DFT results

Compound; Symmetry; Case; Theory; Remark; Result
Zr10FeSb5; #5; -; optPBE-vdW; -; "mean density of states in a window of roughly ±0.4 eV centred on EF 0.860 states/eV per atom; spin polarisation in the vicinity of the Fermi level 0.76 %; largest local magnetic moment (spin contribution) 1.497 μB"
Co6Ge2Si; P-62m; -; HSE06; doubtful: the cell isn't fully relaxed; "mean density of states in a window of roughly ±0.4 eV centred on EF 0.378 states/eV per atom; spin polarisation in the vicinity of the Fermi level -18.04 %; largest local magnetic moment (spin contribution) 1.849 μB"
Ca3AuAl3Ge2; #157; neutral vacancy on the Al sublattice (VAl), 27-atom supercell; r2SCAN; -; mean density of states in a window of roughly ±0.4 eV centred on EF 0.252 states/eV per atom
Ti3InN2; P63/mmc; neutral In-on-Ti antisite (6-fold site), 48-atom cell; r²SCAN+D3(BJ)+SOC; -; mean density of states in a window of roughly ±0.4 eV centred on EF 0.516 states/eV per atom
La2Pd4BiSb3; #115; -; r2SCAN; -; mean density of states in a window of roughly ±0.4 eV centred on EF 0.408 states/eV per atom
Zr2NbMoS8; #44; -; r²SCAN+rVV10; -; mean density of states in a window of roughly ±0.4 eV centred on EF 0.287 states/eV per atom
ZrIrAs; #44; neutral As interstitial (As(i)), 24-atom supercell; r2SCAN; -; mean density of states in a window of roughly ±0.4 eV centred on EF 0.374 states/eV per atom
Ca5Ir3O12; #189; Cl dopant on an O site (ClO) (4-fold site), substitution level 1/24; PBEsol; -; mean density of states in a window of roughly ±0.4 eV centred on EF 0.513 states/eV per atom
V4AgTe8; #119; -; r2SCAN; -; "mean density of states in a window of roughly ±0.4 eV centred on EF 0.485 states/eV per atom; spin polarisation in the vicinity of the Fermi level 35.50 %; largest local magnetic moment (spin contribution) 1.935 μB"
Zr2Ti2NbN5; #160; neutral vacancy on the Zr sublattice (VZr) (site 2 of 2), 40-atom supercell; MGGAC; doubtful: the cells may differ in a second way, such as a distortion that only some of them made, so their differences needn't come from the stated change; mean density of states in a window of roughly ±0.4 eV centred on EF 0.342 states/eV per atom
Rh4NiSi2; #166; -; HSE06; -; mean density of states in a window of roughly ±0.4 eV centred on EF 0.505 states/eV per atom
C15 CaPd2; #227; -; PBEsol; -; mean density of states in a window of roughly ±0.4 eV centred on EF 0.505 states/eV per atom
Hf3Ti4CN6; R3m; Sn substituting for Ti (site 3 of 4), 25% Sn; TM; -; mean density of states in a window of roughly ±0.4 eV centred on EF 0.291 states/eV per atom
Cu3Al; #194; -; PBEsol; -; mean density of states in a window of roughly ±0.4 eV centred on EF 0.292 states/eV per atom
TiNiCuAl; #44; -; vdW-DF-cx; -; mean density of states in a window of roughly ±0.4 eV centred on EF 0.515 states/eV per atom
Ti3Ta4VC4; #156; -; r2SCAN; -; mean density of states in a window of roughly ±0.4 eV centred on EF 0.579 states/eV per atom
ZrTiSe3Te; Pm; Sb substituting for Te (next to 2 Ti and 1 Zr), 1 in 4; rVV10; -; mean density of states in a window of roughly ±0.4 eV centred on EF 0.417 states/eV per atom
Sr2Pt3AuGe4; #115; neutral vacancy on the Ge sublattice (VGe) (site 2 of 3), 30-atom supercell; r²SCAN+SOC; -; mean density of states in a window of roughly ±0.4 eV centred on EF 0.425 states/eV per atom
Pt6Ag5; #12; -; r2SCAN; -; mean density of states in a window of roughly ±0.4 eV centred on EF 0.597 states/eV per atom
BaCaIr2N2; #115; neutral Ca on the Ir site (CaIr), 24-atom supercell; r2SCAN; -; mean density of states in a window of roughly ±0.4 eV centred on EF 0.350 states/eV per atom
Cu2AlS3; #9; Si dopant on an Al site (SiAl), substitution level 1/6; WC; -; mean density of states in a window of roughly ±0.4 eV centred on EF 0.476 states/eV per atom
Hf2Ta3Nb2C7; #166; -; AM05; -; mean density of states in a window of roughly ±0.4 eV centred on EF 0.293 states/eV per atom
A15 V3Ge; Pm-3n; W substituting for V, 1 in 24; rev-vdW-DF2; -; mean density of states in a window of roughly ±0.4 eV centred on EF 1.246 states/eV per atom
Y2MnIr4Si3; P-4m2; neutral Ir vacancy (site 1 of 3), 30-atom cell; r2SCAN; not the ground state; "mean density of states in a window of roughly ±0.4 eV centred on EF 0.529 states/eV per atom; spin polarisation in the vicinity of the Fermi level -2.52 %; net spin magnetic moment per cell 10.78 μB; largest local magnetic moment (spin contribution) 3.731 μB"